ScMg14Zn (P4/mmm) | r²SCAN | 400–700 nm absorption cross section per volume of a sphere in water in the small-particle limit 8.2 μm²/μm³ | 700–1350 nm absorption cross section per volume of a sphere in water in the small-particle limit 1.7 μm²/μm³
YCu3Ga2 (P63/mmc) | r²SCAN | 400–700 nm absorption cross section per volume of a sphere in water in the small-particle limit 25 μm²/μm³ | 700–1350 nm absorption cross section per volume of a sphere in water in the small-particle limit 4.5 μm²/μm³
CaMg8Cu4 (I4/mmm) | r²SCAN | 400–700 nm absorption cross section per volume of a sphere in water in the small-particle limit 20 μm²/μm³ | 700–1350 nm absorption cross section per volume of a sphere in water in the small-particle limit 2.0 μm²/μm³
Ba2Rh4BiSb3 (P-4m2) | r²SCAN | 400–700 nm absorption cross section per volume of a sphere in water in the small-particle limit 27 μm²/μm³ | 700–1350 nm absorption cross section per volume of a sphere in water in the small-particle limit 8.0 μm²/μm³
WIr3Ga2 (P4/mmm) | r²SCAN | 400–700 nm absorption cross section per volume of a sphere in water in the small-particle limit 13 μm²/μm³ | 700–1350 nm absorption cross section per volume of a sphere in water in the small-particle limit 4.9 μm²/μm³
HfZr2Au (P4/mmm) | r²SCAN | 400–700 nm absorption cross section per volume of a sphere in water in the small-particle limit 16 μm²/μm³ | 700–1350 nm absorption cross section per volume of a sphere in water in the small-particle limit 3.8 μm²/μm³
Ta4AuAlC2 (P-6m2) | r²SCAN | 400–700 nm absorption cross section per volume of a sphere in water in the small-particle limit 13 μm²/μm³ | 700–1350 nm absorption cross section per volume of a sphere in water in the small-particle limit 4.5 μm²/μm³
Rh6Ir2Zn (C2/m) | r²SCAN | 400–700 nm absorption cross section per volume of a sphere in water in the small-particle limit 7.6 μm²/μm³ | 700–1350 nm absorption cross section per volume of a sphere in water in the small-particle limit 1.6 μm²/μm³
Ca2MgIr2Al (Ibam) | r²SCAN | 400–700 nm absorption cross section per volume of a sphere in water in the small-particle limit 19 μm²/μm³ | 700–1350 nm absorption cross section per volume of a sphere in water in the small-particle limit 5.0 μm²/μm³
La2Au3Ga4Al (P-4m2) | r²SCAN | 400–700 nm absorption cross section per volume of a sphere in water in the small-particle limit 16 μm²/μm³ | 700–1350 nm absorption cross section per volume of a sphere in water in the small-particle limit 6.6 μm²/μm³
Sc2MgIn5 (Amm2) | r²SCAN | 400–700 nm absorption cross section per volume of a sphere in water in the small-particle limit 13 μm²/μm³ | 700–1350 nm absorption cross section per volume of a sphere in water in the small-particle limit 3.5 μm²/μm³
FeNi (Fd-3m) | r²SCAN | 400–700 nm absorption cross section per volume of a sphere in water in the small-particle limit 15 μm²/μm³ | 700–1350 nm absorption cross section per volume of a sphere in water in the small-particle limit 5.6 μm²/μm³
La2AuZn2 (C2/m) | r²SCAN | 400–700 nm absorption cross section per volume of a sphere in water in the small-particle limit 25 μm²/μm³ | 700–1350 nm absorption cross section per volume of a sphere in water in the small-particle limit 4.9 μm²/μm³
Ag6Au2Zn (C2/m) | r²SCAN | 400–700 nm absorption cross section per volume of a sphere in water in the small-particle limit 34 μm²/μm³ | 700–1350 nm absorption cross section per volume of a sphere in water in the small-particle limit 1.2 μm²/μm³
La2Cu4Al3Sn (P-4m2) | r²SCAN | 400–700 nm absorption cross section per volume of a sphere in water in the small-particle limit 20 μm²/μm³ | 700–1350 nm absorption cross section per volume of a sphere in water in the small-particle limit 7.2 μm²/μm³
Pd2Ga (Pnma) | r²SCAN | 400–700 nm absorption cross section per volume of a sphere in water in the small-particle limit 20 μm²/μm³ | 700–1350 nm absorption cross section per volume of a sphere in water in the small-particle limit 4.7 μm²/μm³
Ca2ScPt4Ge3 (P-4m2) | r²SCAN | 400–700 nm absorption cross section per volume of a sphere in water in the small-particle limit 19 μm²/μm³ | 700–1350 nm absorption cross section per volume of a sphere in water in the small-particle limit 8.6 μm²/μm³
Ca2HfTaAs4 (P2/m) | r²SCAN | 400–700 nm absorption cross section per volume of a sphere in water in the small-particle limit 15 μm²/μm³ | 700–1350 nm absorption cross section per volume of a sphere in water in the small-particle limit 6.9 μm²/μm³
CaRh3O4 (Pm-3n) | r²SCAN | 400–700 nm absorption cross section per volume of a sphere in water in the small-particle limit 23 μm²/μm³ | 700–1350 nm absorption cross section per volume of a sphere in water in the small-particle limit 16 μm²/μm³
Y5RuIr2 (Pbam) | r²SCAN | 400–700 nm absorption cross section per volume of a sphere in water in the small-particle limit 13 μm²/μm³ | 700–1350 nm absorption cross section per volume of a sphere in water in the small-particle limit 5.0 μm²/μm³
Sr3Pd3Ga2 (Cmcm) | r²SCAN | 400–700 nm absorption cross section per volume of a sphere in water in the small-particle limit 29 μm²/μm³ | 700–1350 nm absorption cross section per volume of a sphere in water in the small-particle limit 5.3 μm²/μm³
BaIn6Bi2 (P4/mmm) | r2SCAN+rVV10 | 400–700 nm absorption cross section per volume of a sphere in water in the small-particle limit 10 μm²/μm³ | 700–1350 nm absorption cross section per volume of a sphere in water in the small-particle limit 2.8 μm²/μm³
LaIrIn2Te (P4/mmm) | r2SCAN+rVV10 | 400–700 nm absorption cross section per volume of a sphere in water in the small-particle limit 7.5 μm²/μm³ | 700–1350 nm absorption cross section per volume of a sphere in water in the small-particle limit 2.5 μm²/μm³
PtAu2Zn6 (Fmmm) | r²SCAN | 400–700 nm absorption cross section per volume of a sphere in water in the small-particle limit 18 μm²/μm³ | 700–1350 nm absorption cross section per volume of a sphere in water in the small-particle limit 2.9 μm²/μm³
Sr4Pd5ZnP6 (Immm) | r²SCAN | 400–700 nm absorption cross section per volume of a sphere in water in the small-particle limit 16 μm²/μm³ | 700–1350 nm absorption cross section per volume of a sphere in water in the small-particle limit 8.6 μm²/μm³
CrMnIrGe (F-43m) | r²SCAN | 400–700 nm absorption cross section per volume of a sphere in water in the small-particle limit 8.7 μm²/μm³ | 700–1350 nm absorption cross section per volume of a sphere in water in the small-particle limit 3.4 μm²/μm³
Au2PdAl (P4/mmm) | r²SCAN | 400–700 nm absorption cross section per volume of a sphere in water in the small-particle limit 18 μm²/μm³ | 700–1350 nm absorption cross section per volume of a sphere in water in the small-particle limit 6.3 μm²/μm³
Hf2CuGa3 (Cm) | r²SCAN | 400–700 nm absorption cross section per volume of a sphere in water in the small-particle limit 12 μm²/μm³ | 700–1350 nm absorption cross section per volume of a sphere in water in the small-particle limit 5.7 μm²/μm³
ZnPdRh2O6 (Cmmm) | r²SCAN | 400–700 nm absorption cross section per volume of a sphere in water in the small-particle limit 8.6 μm²/μm³ | 700–1350 nm absorption cross section per volume of a sphere in water in the small-particle limit 8.9 μm²/μm³
Hf2Ni2Sn (P42/mnm) | r²SCAN | 400–700 nm absorption cross section per volume of a sphere in water in the small-particle limit 12 μm²/μm³ | 700–1350 nm absorption cross section per volume of a sphere in water in the small-particle limit 3.8 μm²/μm³
Tl2GaF8 (C2/m) | r²SCAN | 400–700 nm absorption cross section per volume of a sphere in water in the small-particle limit 0.58 μm²/μm³ | 700–1350 nm absorption cross section per volume of a sphere in water in the small-particle limit 28 μm²/μm³
Ta3Mo2B6 (Cmmm) | r²SCAN | 400–700 nm absorption cross section per volume of a sphere in water in the small-particle limit 15 μm²/μm³ | 700–1350 nm absorption cross section per volume of a sphere in water in the small-particle limit 4.5 μm²/μm³